Calculated properties

HfV3N4 (Cmmm) was studied in PBE (remark: doubtful: it includes the strain energy of another functional's geometry), where its E_f equals -1.3 eV per atom. Within PBE+D3(BJ), Sn₄S₅Se₃ (P3m1) is found to have an E_f of -0.5 eV per atom. Y₂Sc₅GaN₈ (P4/mmm) was studied in LDA (remark: doubtful: it includes the strain energy of another functional's geometry), where its E_f equals -2.0 eV per atom. Within PBE, MoSSe (P3̄m1) (remark: doubtful: it includes the strain energy of another functional's geometry) is found to have an E_f of -0.8 eV per atom. Ga2Al3P5 (Imm2) was studied in LDA (remark: doubtful: it includes the strain energy of another functional's geometry), where its E_f equals -0.5 eV per atom. Within PBEsol, NbFeSb half-Heusler is found to have an E_f of -0.4 eV per atom. Within PBE, AlSn (R-3m) is found to have an E_f of 0.2 eV per atom. Within PBE, AgCu5Sn2 (Amm2) is found to have an E_f of 0.0 eV per atom. Ba2PbSn3O9 (P4/mmm) was studied in SCAN (remark: doubtful: it includes the strain energy of another functional's geometry), where its E_f equals -2.2 eV per atom. Within LDA, CoNi₃SiGe₃ (Pm) (remark: doubtful: it includes the strain energy of another functional's geometry) is found to have an E_f of -0.4 eV per atom. B₂AsN (P4̄m2) was studied in PBE, where its E_f equals 0.1 eV per atom. Ti₃Hf₂C₂N₃ (R3m) was studied in PET-OMat-S (machine-learned potential), where its E_f equals -1.4 eV per atom. ScPb2TaO6 (Amm2) was studied in SevenNet-0+D3(BJ) (machine-learned potential), where its E_f equals -2.4 eV per atom. WMoO₆ (P4cc) was studied in PBE (remark: doubtful: it includes the strain energy of another functional's geometry), where its E_f equals -2.0 eV per atom. Hf₃GeO₈ (Pmm2) was studied in r2SCAN (remark: doubtful: it includes the strain energy of another functional's geometry), where its E_f equals -3.3 eV per atom. Within revPBE, Cu₂NF (P4̄m2) is found to have an E_f of -0.1 eV per atom. Nb₂Ru₃ (R3̄m) was studied in RPBE, where its E_f equals 0.1 eV per atom. NaO₃ (I4/mcm) was studied in SevenNet-l3i5 (machine-learned potential), where its E_f equals -0.6 eV per atom. Ti₂CN (R3̄m) was studied in r2SCAN (remark: doubtful: it includes the strain energy of another functional's geometry), where its E_f equals -1.5 eV per atom. Within PBE, Ni₄GeSi₃ (Pm) is found to have an E_f of -0.4 eV per atom. Within PBEsol, Mg₃ZnO₄ (P4/mmm) is found to have an E_f of -2.4 eV per atom. NbP (Pnma) was studied in r2SCAN (remark: doubtful: it includes the strain energy of another functional's geometry), where its E_f equals -1.0 eV per atom. RbLi₃O₂ (P3̄m1) was studied in r2SCAN+D3(BJ) (remark: doubtful: it includes the strain energy of another functional's geometry), where its E_f equals -1.5 eV per atom. Within PBE, PdPtSi2 (P21/m) is found to have an E_f of -0.6 eV per atom.